DFT results

r²SCAN+rVV10 predicts that the reaction PCl3 → PCl2* + Cl* (opening one of the surface's Si-Si bonds) on Si(100)-(2×1):Cl with one Cl per dimer atom (1.18 nm² surface unit cell) has a length of the new P-Si bond in the product of 2.40 Å and a length of the new Cl-Si bond in the product of 2.08 Å.